* Mg2Pd3Al5 (space group Cmc2_1): r2SCAN meta-GGA resistivity times mean free path along worst axis 32.7 ×10⁻¹⁶ Ω m²
* GdCo12B6 (space group R-3m): r2SCAN meta-GGA resistivity times mean free path along worst axis 17.1 ×10⁻¹⁶ Ω m², spin polarisation of current 51 %
* Pd8Zn2Se (space group P4/mmm): r2SCAN meta-GGA resistivity times mean free path along worst axis 14.4 ×10⁻¹⁶ Ω m²
* PuAl4 (space group Imma): r2SCAN meta-GGA resistivity times mean free path along worst axis 39.3 ×10⁻¹⁶ Ω m²
* Zr3Nb2Ir3 (space group P6_3/mcm): r2SCAN meta-GGA resistivity times mean free path along worst axis 25.8 ×10⁻¹⁶ Ω m²
* Ca2Rh12Ge7 (space group P-6): r2SCAN meta-GGA resistivity times mean free path along worst axis 39.8 ×10⁻¹⁶ Ω m²
* La3RuAl3Si2 (space group P-62m): r2SCAN meta-GGA resistivity times mean free path along worst axis 31.8 ×10⁻¹⁶ Ω m²
* ScZrCo2Al (space group Imm2): r2SCAN meta-GGA resistivity times mean free path along worst axis 40.1 ×10⁻¹⁶ Ω m²
* Mg3NbCo8 (space group P3m1): r2SCAN meta-GGA resistivity times mean free path along worst axis 13.1 ×10⁻¹⁶ Ω m², spin polarisation of current 9 %
* Ta4Mn3Fe (space group Pmmm): r2SCAN meta-GGA resistivity times mean free path along worst axis 20.5 ×10⁻¹⁶ Ω m², spin polarisation of current -11 %
* Ca2LaRu (space group Cmcm): r2SCAN+rVV10 resistivity times mean free path along worst axis 35.0 ×10⁻¹⁶ Ω m²
* La12Ir5Pt2 (space group C2/m): r2SCAN meta-GGA resistivity times mean free path along worst axis 44.8 ×10⁻¹⁶ Ω m²
* La3Cu4P4F2 (space group I4/mmm): r2SCAN meta-GGA resistivity times mean free path along worst axis 898 ×10⁻¹⁶ Ω m²
* Ba5RhAu2 (space group Pbam): r2SCAN meta-GGA resistivity times mean free path along worst axis 41.2 ×10⁻¹⁶ Ω m²
* Sc3Ni4B4C3 (space group I4/mmm): r2SCAN meta-GGA resistivity times mean free path along worst axis 34.6 ×10⁻¹⁶ Ω m²
* Ca3NiSb3 (space group C2/m): r2SCAN+rVV10 resistivity times mean free path along worst axis 57.5 ×10⁻¹⁶ Ω m²